ωB97M-V/C-PCM//B3LYP-D4 predicts that aqueous-phase scission of the silicon–germanium bond in SiH<sub>2</sub>(GeH<sub>3</sub>)-GeH<sub>3</sub> (a molecular model for SiGe) by HF (no further explicit waters, etchant at 1 mol/L, direct path with no adduct) (remark: this method missed its lab check; ωB97M-V's barriers for Ge and SiGe are far above those from measured etch rates) has an activation free energy at 25 °C (largest rise from the reactants or any earlier minimum) of 199.8 kJ/mol and a log10(k<sub>Eyring</sub>/s⁻¹) per bond at 25 °C with 1 mol/L etchant of -22.2.
ωB97M-V/C-PCM//B3LYP-D4 predicts that cleavage of SiF<sub>3</sub>-SiH<sub>2</sub>PH<sub>2</sub> at its Si-Si bond by OH⁻ in water, as a cluster model for phosphorus-doped silicon (3 further explicit waters, etchant at 1 mol/L, associative path) (remark: this method missed its lab check) has an activation free energy at 25 °C (largest rise from the reactants or any earlier minimum) of 63.6 kJ/mol and a log10(k<sub>Eyring</sub>/s⁻¹) per bond at 25 °C with 1 mol/L etchant of 1.7.
ωB97M-V/SMD//B3LYP-D4 gives the aqueous cleavage of the Si-Ge bond of Si(OH)3-GeH3 (a cluster model of SiGe) by water (helped by NH3) (3 further explicit waters, etchant at 1 mol/L, an alternative to the lowest path found, associative path) (remark: this method missed its lab check; ωB97M-V's barriers for Ge and SiGe are far above those from measured etch rates) an activation free energy at 25 °C (largest rise from the reactants or any earlier minimum) of 59.9 kJ/mol.
ωB97M-V/C-PCM//B3LYP-D4 predicts that aqueous-phase scission of the silicon–oxygen bond in Si(OSiH<sub>3</sub>)<sub>2</sub>F-OSiH<sub>3</sub> (a molecular model for SiO<sub>2</sub>) by H<sub>2</sub>SO<sub>4</sub> (3 further explicit waters, etchant at 1 mol/L, its parts already together, associative path) (remark: this method missed its lab check) has an activation free energy at 25 °C (largest rise from the reactants or any earlier minimum) of 69.2 kJ/mol and a lg(k/s⁻¹) per bond from Eyring theory at 25 °C and c(preassociated etchant) = 1 mol/L of 0.7.
ωB97M-V/C-PCM//B3LYP-D4 predicts that aqueous-phase scission of the germanium–silicon bond in Ge(SiH<sub>3</sub>)(OH)<sub>2</sub>-SiH<sub>3</sub> (a molecular model for SiGe) by HF (4 further explicit waters, etchant at 1 mol/L, direct path with no adduct) (remark: this method missed its lab check; ωB97M-V's barriers for Ge and SiGe are far above those from measured etch rates) has an activation free energy at 25 °C (largest rise from the reactants or any earlier minimum) of 155.0 kJ/mol and a log10(k<sub>Eyring</sub>/s⁻¹) per bond at 25 °C with 1 mol/L etchant of -14.4.
LC-ωPBE-D3(BJ)/SMD//B3LYP-D4 gives the aqueous oxidation of the Si-Si bond of Si(OH)3-SiH2PH2 (a cluster model of phosphorus-doped silicon) by HO2⁻ (3 further explicit waters, etchant at 1 mol/L, multistep oxidation) (remark: this method missed its lab check) an activation free energy at 25 °C (largest rise from the reactants or any earlier minimum) of 69.4 kJ/mol and a log10(k<sub>Eyring</sub>/s⁻¹) per bond at 25 °C with 1 mol/L etchant of 0.6.
ωB97M-V/C-PCM//B3LYP-D4 predicts that the aqueous cleavage of the Si-N bond of Si(NHSiH3)2(NH2)-NHSiH3 (a cluster model of silicon nitride) by F⁻ with NH4⁺ (3 further explicit waters, etchant at 1 mol/L, its parts already together, an alternative to the lowest path found, associative path) (remark: this method missed its lab check; ωB97M-V's Si-N barriers are far below those from measured etch rates) has an activation free energy at 25 °C (largest rise from the reactants or any earlier minimum) of 57.6 kJ/mol.
r2SCAN-D4/SMD//B3LYP-D4 predicts that the splitting of the germanium model compound Ge(GeH<sub>3</sub>)(OH)<sub>2</sub>-GeH<sub>3</sub> at the Ge-Ge bond by the OH⁻ anion in water (1 further explicit water, etchant at 1 mol/L, associative path) (remark: this method missed its lab check; with so few waters the barrier may be far off; ωB97M-V's barriers for Ge and SiGe are far above those from measured etch rates) has an activation free energy at 25 °C (largest rise from the reactants or any earlier minimum) of 50.6 kJ/mol and a log10(k<sub>Eyring</sub>/s⁻¹) per bond at 25 °C with 1 mol/L etchant of 3.9.
ωB97M-V/SMD//B3LYP-D4 predicts that OH⁻-induced Si–H bond rupture in SiH(SiH<sub>3</sub>)<sub>2</sub>-H (a molecular model of silicon) in aqueous media (2 further explicit waters, etchant at 1 mol/L, associative path) (remark: this method missed its lab check; rough, as its top isn't a saddle) has an activation free energy at 25 °C (largest rise from the reactants or any earlier minimum) of 52.6 kJ/mol, a log10(k<sub>Eyring</sub>/s⁻¹) per bond at 25 °C with 1 mol/L etchant of 3.6 and an Eyring log(k<sub>2</sub>/M⁻¹ s⁻¹) per bond at 25 °C and infinite dilution of 3.6.
DLPNO-CCSD(T)/CBS//B3LYP-D4 plus ωB97M-V/SMD solvation predicts that the cleavage of the Si-H bond of SiH<sub>2</sub>(CH<sub>3</sub>)-H (a cluster model of hydrogen-rich SiC or SiCO) by HF<sub>2</sub>⁻ in aqueous solution (3 further explicit waters, etchant at 1 mol/L, an alternative to the lowest path found, direct path with no adduct) (remark: this method missed its lab check) has an activation free energy at 25 °C (largest rise from the reactants or any earlier minimum) of 90.8 kJ/mol.
r2SCAN-D4/SMD//B3LYP-D4 predicts that Si-Si oxidation in the SiH<sub>2</sub>(SiH<sub>3</sub>)-SiH<sub>3</sub> silicon cluster model by H<sub>2</sub>O<sub>2</sub>(aq) (2 further explicit waters, etchant at 1 mol/L, an alternative to the lowest path found, multistep oxidation) (remark: this method missed its lab check; a structure keeps a stray imaginary mode) has an activation free energy at 25 °C (largest rise from the reactants or any earlier minimum) of 115.6 kJ/mol.
PBE0-D3(BJ)/SMD//B3LYP-D4 predicts that OH⁻ cleavage of the Si–H bond of SiH(NH<sub>2</sub>)<sub>2</sub>–H in water, a hydrogen-rich nitride or polysilazane cluster model (3 further explicit waters, etchant at 1 mol/L, associative path) (remark: this method missed its lab check) has an activation free energy at 25 °C (largest rise from the reactants or any earlier minimum) of 55.6 kJ/mol and a log10(k<sub>Eyring</sub>/s⁻¹) per bond at 25 °C with 1 mol/L etchant of 3.1.
ωB97M-V/SMD//B3LYP-D4 predicts that aqueous-phase scission of the silicon–oxygen bond in Si(OH)<sub>2</sub>F-OSiH<sub>3</sub> (a molecular model for SiO<sub>2</sub>) by HF (4 further explicit waters, etchant at 1 mol/L, an alternative to the lowest path found, associative path) (remark: this method missed its lab check) has an activation free energy at 25 °C (largest rise from the reactants or any earlier minimum) of 41.8 kJ/mol.
PBE0-D3(BJ)/SMD//B3LYP-D4 predicts that the cleavage of the Si-H bond in SiH(OH)<sub>2</sub>-H by aqueous F⁻ (3 further explicit waters, etchant at 1 mol/L, associative path) (remark: this method missed its lab check) has an activation free energy at 25 °C (largest rise from the reactants or any earlier minimum) of 68.8 kJ/mol and a log10(k<sub>Eyring</sub>/s⁻¹) per bond at 25 °C with 1 mol/L etchant of 0.7.
r2SCAN-D4/SMD//B3LYP-D4 gives the aqueous cleavage of the Si-O bond of Si(OH)3-OAs(OH)2 (a cluster model of arsenic-doped oxide) by H3PO4 with H3O⁺ (3 further explicit waters, etchant at 1 mol/L, its parts already together, associative path) (remark: this method missed its lab check) an activation free energy at 25 °C (largest rise from the reactants or any earlier minimum) of 49.4 kJ/mol and a lg(k/s⁻¹) per bond from Eyring theory at 25 °C and c(preassociated etchant) = 1 mol/L of 4.1.
LC-ωPBE-D3(BJ)/SMD//B3LYP-D4 gives Ge–Si oxidation by H<sub>2</sub>O<sub>2</sub>(aq) in SiGe modeled as the Ge(SiH<sub>3</sub>)<sub>2</sub>(OH)-SiH<sub>3</sub> cluster (3 further explicit waters, etchant at 1 mol/L, multistep oxidation) (remark: this method missed its lab check; ωB97M-V's barriers for Ge and SiGe are far above those from measured etch rates) an activation free energy at 25 °C (largest rise from the reactants or any earlier minimum) of 119.3 kJ/mol and a log10(k<sub>Eyring</sub>/s⁻¹) per bond at 25 °C with 1 mol/L etchant of -8.1.
PBE0-D3(BJ)/SMD//B3LYP-D4 gives the reaction of the H<sub>2</sub>F<sub>3</sub>⁻ anion with Si(OH)<sub>2</sub>F–OSi(OH)<sub>3</sub> (model compound for SiO<sub>2</sub>) that cleaves the Si–O linkage in water (3 further explicit waters, etchant at 1 mol/L, an alternative to the lowest path found, associative path) (remark: this method missed its lab check) an activation free energy at 25 °C (largest rise from the reactants or any earlier minimum) of 41.0 kJ/mol.
DLPNO-CCSD(T)/CBS//B3LYP-D4 plus ωB97M-V/SMD solvation gives water-induced Al–N bond scission in aqueous AlCl2(H2O)-NH2 (a molecular model of AlN) (hydrolysis in pure H₂O, 3 explicit waters in addition to the reactants) (remark: this method missed its lab check; the metal has fewer neighbors than in many solids, so may react far more easily than its film; the metal may hold too few waters; ωB97M-V's barriers on metals are below measured ones) an activation free energy at 25 °C (largest rise from the reactants or any earlier minimum) of 36.6 kJ/mol and a log10 of the per-bond transition state theory rate in s⁻¹ at 25 °C in pure H2O of 6.4.
PBE0-D3(BJ)/SMD//B3LYP-D4 predicts that aqueous-phase scission of the silicon–oxygen bond in SiF<sub>3</sub>-OSi(OH)<sub>3</sub> (a molecular model for SiO<sub>2</sub>) by HF (6 further explicit waters, etchant at 1 mol/L, associative path) (remark: this method missed its lab check) has an activation free energy at 25 °C (largest rise from the reactants or any earlier minimum) of 33.1 kJ/mol and a log10(k<sub>Eyring</sub>/s⁻¹) per bond at 25 °C with 1 mol/L etchant of 7.0.
r2SCAN-D4/SMD//B3LYP-D4 gives the aqueous cleavage of the Sc-O bond of Sc(OH)2(H2O)-OSi(OH)3 (a cluster model of a silicate of Sc) by H2O2 (keeping its O-O bond) (3 further explicit waters, etchant at 1 mol/L, an alternative to the lowest path found, a path on which the metal first binds the new group) (remark: this method missed its lab check; rough, as a constrained structure stands in for a saddle; the metal has fewer neighbors than in many solids, so may react far more easily than its film; the metal may hold too few waters; ωB97M-V's barriers on metals are below measured ones; forms with a further bridge, which can be much lower, were left out) an activation free energy at 25 °C (largest rise from the reactants or any earlier minimum) of 52.6 kJ/mol.
r2SCAN-D4/SMD//B3LYP-D4 predicts that titanium–oxygen bond rupture by the combined action of HF and H<sub>3</sub>O⁺ in water for the TiF<sub>3</sub>–OSi(OH)<sub>3</sub> cluster representing titanium silicate (3 further explicit waters, etchant at 1 mol/L, its parts already together, a path on which the metal first binds the new group) (remark: this method missed its lab check; the metal has fewer neighbors than in many solids, so may react far more easily than its film; the metal may hold too few waters; ωB97M-V's barriers on metals are below measured ones; forms with a further bridge, which can be much lower, were left out) has an activation free energy at 25 °C (largest rise from the reactants or any earlier minimum) of 31.3 kJ/mol and a lg(k/s⁻¹) per bond from Eyring theory at 25 °C and c(preassociated etchant) = 1 mol/L of 7.3.
LC-ωPBE-D3(BJ)/SMD//B3LYP-D4 gives the solution-phase oxidation by HO<sub>2</sub>⁻ of the Si–Si linkage in Si(SiH<sub>3</sub>)(OH)<sub>2</sub>–SiH<sub>3</sub> (a cluster mimicking silicon, with water as solvent) (1 further explicit water, etchant at 1 mol/L, multistep oxidation) (remark: this method missed its lab check; rough, as its top isn't a saddle; with so few waters the barrier may be far off) an activation free energy at 25 °C (largest rise from the reactants or any earlier minimum) of 38.7 kJ/mol and a log10(k<sub>Eyring</sub>/s⁻¹) per bond at 25 °C with 1 mol/L etchant of 6.0.
PBE0-D3(BJ)/SMD//B3LYP-D4 gives the aqueous cleavage of the Hf-O bond of Hf(OH)3-OY(OH)2(H2O) (a cluster model of doped or mixed HfO2) by water (3 further explicit waters, in pure water, hydrolysis) (remark: this method missed its lab check; the metal has fewer neighbors than in many solids, so may react far more easily than its film; the metal may hold too few waters; ωB97M-V's barriers on metals are below measured ones; forms with a further bridge, which can be much lower, were left out) an activation free energy at 25 °C (largest rise from the reactants or any earlier minimum) of 50.6 kJ/mol and a log10 of the per-bond transition state theory rate in s⁻¹ at 25 °C in pure H2O of 3.9.
ωB97M-V/C-PCM//B3LYP-D4 predicts that the reaction of the HF<sub>2</sub>⁻ anion with Al(NH<sub>2</sub>)<sub>2</sub>(NH<sub>3</sub>)–NHAl(NH<sub>2</sub>)<sub>2</sub>(NH<sub>3</sub>) (model compound for AlN) that cleaves the Al–N linkage in water (3 further explicit waters, etchant at 1 mol/L, a path on which the metal first binds the new group) (remark: this method missed its lab check; the metal has fewer neighbors than in many solids, so may react far more easily than its film; the metal may hold too few waters; ωB97M-V's barriers on metals are below measured ones; forms with a further bridge, which can be much lower, were left out) has an activation free energy at 25 °C (largest rise from the reactants or any earlier minimum) of 44.9 kJ/mol and a log10(k<sub>Eyring</sub>/s⁻¹) per bond at 25 °C with 1 mol/L etchant of 4.9.